First-principles data

PBE0-D3(BJ) run on gas-phase reaction ZrF3(OH) → ZrF2(OH) + F finished: Zr-L bond length in the reactant (L = leaving ligand, bound through F) = 1.901 Å, total WMBO to the leaving ligand = 0.82, relaxed force constant of the breaking bond = 392 N/m, net Bader charge on the leaving group in the reactant = -0.71 e, unrelaxed electronic dissociation energy = 664 kJ/mol